YIr₂O₆ (No. 162) | DFT (r2SCAN) | maximum local moment m_max 0.63 μB | magnetization 0.00 T | energy of the lowest non-ferromagnetic order relative to the ferromagnetic state -9 meV per magnetic atom
MnZr₃N₅ (No. 12) | DFT (r2SCAN) | maximum local moment m_max 3.21 μB | magnetization 0.00 T | magnitude of the spin polarisation of the Fermi-level density of states 0.00 % | energy of the lowest non-ferromagnetic order relative to the ferromagnetic state -45 meV per magnetic atom
Mn3PdC (Pm-3m) | DFT (r2SCAN) | maximum local moment m_max 3.20 μB | magnetization 0.00 T | magnitude of the spin polarisation of the Fermi-level density of states 0.00 % | energy of the lowest non-ferromagnetic order relative to the ferromagnetic state -119.8 meV per magnetic atom
Li₂Sc₃Cr₃O₆(CO₃)₄ (No. 2) | DFT (r2SCAN) (remark: the magnetic order is undecided) | maximum local moment m_max 2.32 μB | magnetization 0.00 T | energy of the lowest non-ferromagnetic order relative to the ferromagnetic state -140 meV per magnetic atom